| Crystal | Case | Functional | Remark | Transition-state energy relative to the adsorbed state [eV] | TS energy relative to separated reactants [eV] |
|---|---|---|---|---|---|
| aminated monoclinic HfO2(001) surface with 3.8 NH2 and 3.8 OH groups per nm² (all in bridging sites) | reaction N-H* + HfCl4 → N-HfCl3* + HCl, lateral cell area: 1.06 nm² | ωB97M-V//r2SCAN+rVV10 | r2SCAN+rVV10 missed its lab check on barriers; the slab has a lower form | 1.54 | -1.06 |
| TiN(111), with a full layer of O in the places of the next N, and H on one O in three | reaction O-H* + Ru(PhEt)(Et-chd) → O-Ru(Et-chd)(PhEt·H)* (Ru(PhEt)(Et-chd) = (1-ethyl-1,4-cyclohexadiene)(ethylbenzene)ruthenium), 0.93 nm² cell | optB88-vdW//r2SCAN+rVV10 | r2SCAN+rVV10 missed its lab check on barriers; a higher saddle may lie on the way; a structure isn't fully relaxed; crowded by its periodic images | 1.33 | -0.27 |
| amorphous SiO2 dried to 1.4 free OH per nm², with strained Si atoms exposed | reaction O-H* + Hf(MeCp)2Me(OMe) → O-Hf(MeCp)2(OMe)* + CH4 (Hf(MeCp)2Me(OMe) = methoxo(methyl)bis(methylcyclopentadienyl)hafnium), lateral cell area: 1.45 nm² | optB88-vdW//r2SCAN+rVV10 | r2SCAN+rVV10 missed its lab check on barriers; one patch of a glass that a learned potential made; the slab has a lower form | 1.63 | -0.64 |